First-principles data

SiC (P63mc), P on C's site at the Si core of the Frank partial of vacancy type, 4H polytype, Burgers vector 1/4[0001], line along ⟨11-20⟩, fault plane (0001), lowest core structure found, one defect per 12.3 Å of line
functional: HSE06 on r2SCAN geometries
remark: the same calculation in r2SCAN missed its lab check in Si
binding energy to the dislocation (positive = attractive) at a Fermi level 0.59 eV above the VBM: 2.17 eV
binding energy to the dislocation (positive = attractive) at a Fermi level 2.27 eV above the VBM: 2.17 eV

Si (Fd-3m), O on Si's site at the 30° Shockley partial, Burgers vector 1/6⟨112⟩, line along ⟨110⟩, glide plane (111), core structure: glide set, with its core atoms paired along the line, one defect per 15.4 Å of line
functional: dielectric-dependent r2SCAN hybrid on r2SCAN geometries
remark: the same calculation in r2SCAN missed its lab check
defect–dislocation binding energy for q = 0, positive for attraction: 1.82 eV